Simulation summary

With PBE0-D3(BJ)/SMD//B3LYP-D4 with 12 explicit outer waters, we obtain for the aqueous ionization of [Cu(C6H5N3)(H2O)2]⁺ to [Cu(C6H4N3)(H2O)] and H⁺ accompanied by H2O loss (ligand, in any protonation state: benzotriazole) (remark: the same calculation in ωB97M-V/SMD missed its lab check; the method's mean absolute error on like measurements is 2.2 log units) a pKa at 25 °C of 2.5.

With r²SCAN, we obtain for the +2 charge state of the peroxide created when holes self-trap in amorphous InGaZnO4 with its density lowered to 4.75 g/cm³ (on atoms within a few Å of an O site at the top of the valence band, originally bonded to Zn at 1.85 Å, Zn at 1.91 Å, In at 2.08 Å, Fermi level at the conduction band minimum, against the perfect film) (remark: a learned potential made the glass; not checked against measurements, and a related check on crystals missed; one site in one model; includes a lasting rearrangement of the glass; the holes would rather be in the valence band) a formation energy (charge +2) of 3.74 eV.

Calculations on erbium-doped ZrO2 in the polar Pca2_1 phase, Er on 6.25% of cation sites with compensating V_O on 1.56% of O sites ((111) film at 0% biaxial strain, one quasi-random Zr30Er2O63 cell, single domain, axis 1 the long one and 3 along the polarization as counted from fluorite) with LDA (remark: not checked against measurements) yield an elastic constant C11 of 382 GPa, an elastic constant C22 of 383 GPa, an elastic constant C33 of 374 GPa, an elastic constant C23 of 134 GPa, an elastic constant C13 of 131 GPa and an elastic constant C12 of 164 GPa.

Calculations on a vacancy of O next to interstitial H in α-quartz SiO2 in P3221 (charge 0, spin 1/2, about C1 symmetry, nucleus: O with 2 Si at 1.62 to 1.63 Å, 1.63 Å from the atom with the most spin) with r2SCAN on HSE06 geometries (remark: this charge is never the stable one) yield a quadrupole coupling eQVzz/h of ¹⁷O of -4.53 MHz and a net spin on the atom (in its Voronoi cell) of 0.068 electrons.

Calculations on substitutional W in Ni in Fm-3m with RPBE (remark: this method missed its lab check) yield a relaxation volume of 4.4 Å³, a slope of the formation energy with tensile biaxial strain in the (111) plane of -70 meV/% and a slope of the formation energy with tensile strain under uniaxial stress along [100] of -14 meV/%.

Calculations on the reaction [C4H4N]* + MoO2Cl2 → Cl* + [C4H4N]MoO2Cl* at a full inhibitor layer of pyrrole (bound by pyrrole → C4H4N* + ½ H2; 4.6 per nm²) on clean Mo(110) (1.54 nm² cell) with optB88-vdW//r2SCAN+rVV10 (remark: not checked against measurements; from a constrained structure, not a true saddle; the adsorbed precursor is ionized, so this holds only at about one per cell) yield an activation barrier (from the adsorbed state) of 0.96 eV.

With RPBE at r2SCAN's lattice, we obtain for a N interstitial defect in baddeleyite-type HfO2 (charge +3, C1 symmetry) a mean distance from N to 2 O neighbours (for the defect's N) of 1.289 Å.

With r2SCAN+rVV10, we obtain for the reaction H(g) + F* → HF(g) (abstraction by a radical) at a surface C atom at a step's edge on otherwise H-covered 4H-SiC(0001) with bilayer steps (a neighbouring C bears H, 2.62 nm² cell) (remark: this method missed its lab check on barriers; a barrierless path may exist) an activation barrier (from the adsorbed state) of 0.50 eV, a transition-state energy (relative to the separated reactants) of 0.43 eV, a reverse barrier (from the adsorbed products) of 2.49 eV and an overall barrier (largest rise from any state to a later one, desorption included) of 0.50 eV.

Calculations on bare TiN(100) with r2SCAN+rVV10 yield a work function of 2.8 eV.

With RPBE//r2SCAN+rVV10, we obtain for the reaction O-H* + (O)2Ti(OiPr)2* → (O)3Ti(OiPr)* + iPrOH (later ligand exchange; following O-H* + Ti(OiPr)4 → O-Ti(OiPr)3* + iPrOH and then O-H* + O-Ti(OiPr)3* → (O)2Ti(OiPr)2* + iPrOH; the grafted Ti is bonded to two O of the surface) on hydroxylated anatase TiO2(001) with 4.7 terminal OH/nm² (1.28 nm² cell) (remark: not checked against measurements; may be largely strain) a reaction energy (to the separated products) of 0.57 eV, a reaction energy (to the adsorbed products, before desorption) of 0.69 eV and a desorption energy of the gaseous product of -0.12 eV.

With r2SCAN+rVV10, we obtain for the etch step (*Ge)2(*SiCl)GeCl + H(g) → (*Ge)(*SiCl)GeHCl + *Ge• (H• breaking the Ge-Ge back bond) on chlorine-passivated Si0.5Ge0.5(100)-2×1 surface with a single Cl bonded to every dimer atom (at a site with one Ge that starts bonded to Cl at 2.16, Ge at 2.44, Ge at 2.45 and Si at 2.47 Å, whose 2.45 Å bond breaks, 1.22 nm² cell) (remark: one random arrangement of the alloy) a change in the cell's outward dipole (with the products adsorbed, from the surface before the step) of 0.04 e Å.

Calculations on the transition state of the gas-phase oxygen transfer CrO2Cl2 + CO → CrOCl2 + CO2 (singlet path) with ωB97X-D3(BJ) (remark: spin-contaminated) yield a magnitude of the imaginary frequency of 650 cm-1, a total Hirshfeld charge on the first reactant's atoms of -0.12 e and a magnitude of the net spin population on the first reactant's atoms of 0.33.

With ωB97X-D3(BJ), we obtain for gaseous CFBrI2⁺ (doublet, rearranged, cation of: bromofluorodiiodomethane) a Hirshfeld charge on the C atom of 0.03 e, a Hirshfeld charge on the F atom of -0.01 e, a Hirshfeld charge on the Br atom of 0.15 e, a Hirshfeld charge on each I atom of 0.42 e, a Hirshfeld spin population on the C atom of 0.02 and a Hirshfeld spin population on the F atom of 0.00.

With rev-vdW-DF2, we obtain for conversion of surface-bound cyclo[CCH(O)CH2CH2CCHCH2CH2] to cyclo[CCH(O)CH2CH2CCHCH2CH] by O adatoms, with OH* as co-product, on Rh(211) a C-H distance in the transition state (breaking bond) of 1.43 Å, a H-O distance in the transition state (forming bond) of 1.34 Å, a magnitude of the transition state's imaginary frequency (rigid slab) of 1581 cm-1, a net Bader charge on the adsorbate in the transition state of -1.30 e and a zero-point correction to the forward barrier of -0.10 eV.

Calculations on an O atom (bonded to 2 Ga and 1 Zn at 1.85 to 2.06 Å) in In-Ga-Zn oxide (amorphous, 2:1:1 metal atomic ratio) (defect-free, quenched sample 1) with r2SCAN with semicore states (remark: such values missed their lab check; a learned potential made the glass) yield a quadrupole coupling C_Q of ¹⁷O of 4.48 MHz.

Calculations on monoclinic (P21/c) Hf0.5Zr0.5O2 with Sc on 6.25% of the cation sites and compensating vacancies on 1.56% of the O sites (clamped to the polar phase's (111) plane at +3% biaxial strain, in its own lowest orientation, one quasi-random Hf15Zr15Sc2O63 cell) with r²SCAN (remark: not checked against measurements) yield a mean static permittivity (at fixed strain) of 20.0, a static permittivity normal to the film (at fixed strain, with its long axis at about 55° to the film's normal, its twofold axis at about 55° to the film's normal and the normal within its obtuse angle) of 19.8, a mean optical permittivity of 4.77, a lowest principal static permittivity (at fixed strain) of 16.5, a middle principal static permittivity (at fixed strain) of 20.6 and a highest principal static permittivity (at fixed strain) of 23.0.